Cu₂Si (P6̄2m), neutral Si vacancy defect (site 1 of 2), 27-atom host supercell, Si-rich regime
functional: LDA
remark: doubtful: it includes the strain energy of another functional's geometry
formation energy: 0.49 eV

CsMgTlF₄ (I4mm), neutral F vacancy defect (2-fold site), 35-atom simulation cell, with respect to the elemental phases
functional: LDA
remark: doubtful
formation energy: 5.94 eV

Mn₂FeAl (F4̄3m), neutral Mn-on-Fe antisite defect, 32-atom simulation cell, with respect to the elemental phases
functional: BEEF-vdW
remark: doubtful: it includes the strain energy of another functional's geometry
formation energy: 0.21 eV

Sr₂NiCuSb₂ (P6̄m2), neutral Ni vacancy defect, 24-atom simulation cell, with respect to the elemental phases
functional: BEEF-vdW
formation energy: 0.08 eV